With transition-state theory on optB88-vdW//r2SCAN+rVV10 (no better than guessing on published processes), we obtain for the initial uptake of bis(cyclopentadienyl)dimethylhafnium after the inhibitor trimethoxy(propyl)silane (100 Pa; a layer with a one-molecule gap in each cell wherever it stays) on bare W(110) versus amorphous Si3N4 with 4.3 NH2 and 4.3 NH per nm² (precursor at 10 Pa) (remark: r2SCAN+rVV10 missed its lab check on sticking probabilities; first steps on ideal surfaces, not a film's selectivity; one patch of a glass that a learned potential made; the slab has a lower form; this approach missed its lab check on selectivity) a log10 of the uptake rate on W(110) over that on Si3N4 (150 °C) of 7.0.